DFT results

At the r²SCAN+D3 level, melt-quenched amorphous Se-S-Ge-Sb (25.4 at.% S, 12 at.% Ge and 11 at.% Sb, balance Se) (remark: a learned potential made the glass) shows a calculated E$_{g}$ excluding tail states of 1.852 eV. At the HSE06 hybrid DFT level, melt-quenched amorphous S-Sb-Se-Ge (22 at.% Sb, 21.8 at.% Se and 12 at.% Ge, balance S) (remark: a learned potential made the glass) shows a calculated E$_{g}$ excluding tail states of 2.656 eV. According to HSE06 hybrid DFT, melt-quenched amorphous S-As-Sb-Si (14 at.% As, 10 at.% Sb and 9 at.% Si, balance S) (remark: a learned potential made the glass; the network and its density may be an artifact of the potential) has a calculated E$_{g}$ excluding tail states of 2.862 eV.